Q: What does TM give for a Se_Si center in cadmium silicon phosphide [I-42d] (substitution level 1/8) (remark: doubtful: it includes the strain energy of another functional's geometry)?
A: The energy of substitution is 3.08 eV.

Q: What does r²SCAN give for Mn substituting for Ni (site 2 of 4) in Sc3Ni7P4 [C2/m] (1 in 14)?
A: The energy of substitution is 0.19 eV.